Computed values

Within SevenNet-l3i5 (machine-learned potential), rhombohedral ordered In₀.₅Al₀.₅P₀.₅As₀.₅ in #160 (-1% biaxial strain in the (0001) plane) (remark: without LO-TO splitting) is found to have a maximum zone-center phonon frequency (no LO-TO splitting) of 370 cm⁻¹.
Bi3Te2Se in P-3m1 was studied in PBE+D4, where its mean atomic volume equals 32.4 Å^3/atom.
Within PBE, MoO2Se in P4/mmm (at 15 GPa) is found to have a calculated E_gap of 0.00 eV.
Within PBEsol, monoclinic Al1 O7 Si2 Y1 in #5 is found to have a m_e* of 0.48 m₀.